Crystal, Case, Theory, Remark, Result
H-terminated Si(100)-(2×1) (one H per dimer atom), "band of the rock of CH3 bonded to C (mixed with the rock of CH2 bonded to two C; twist of CH2 bonded to two C; one mode per cell) at the reacting site after the step Si-H* + Ru(EtCp)(dmpd) → Si-Ru(EtCp)* + Hdmpd (dmpd = 2,4-dimethylpentadienyl), cell area 1.2 nm²", r2SCAN+rVV10, not checked against measurements; the product may have lower forms, surface-normal component of the infrared intensity per cell 0.1 km/mol
α-cristobalite SiO2(101) slab bearing 4.9 single silanols (≡Si-OH) per square nanometer of surface, "band of the bend of OH bonded to Si (mixed with the Si-O stretch of OH bonded to Si; motion of the slab's own bonds; the higher in wavenumber of 2 such; 2 modes per cell) at the reacting site before the step Al-O-H* + HfCl4 → Al-O-HfCl3* + HCl (earlier: AlMe3 monomer binds at O-H and loses Me as CH4, then H2O replaces the grafted group's Me with OH, releasing CH4 (twice)), cell area 1.6 nm²", PBEsol, "not checked against measurements; rough, from few k-points", in-plane IR intensity per cell (x + y) 200 km/mol
β-Si3N4(0001) with 6.0 NH2 and 6.0 NH per nm², "band of the bend of NH bonded to two Si (the higher in wavenumber of 2 such; 3 modes per cell) at the reacting site after the step N-H* + SiHCl3 → N-SiHCl2* + HCl, 1.5 nm² cell", PBEsol, not checked against measurements; the product may have lower forms, surface-normal component of the infrared intensity per cell 150 km/mol
"bare Ge(100), with buckled dimers (p(2×2))", "band of the skeletal bend at Ge bonded to three Ge and N (mixed with the motion of the slab's own bonds; torsion of CH3 bonded to N; one mode per cell) at the reacting site after the step SiMe3(NMe2) → SiMe3* + NMe2*, 1.3 nm² cell", PBEsol, not checked against measurements; the product may have lower forms, surface-normal component of the infrared intensity per cell 0.0 km/mol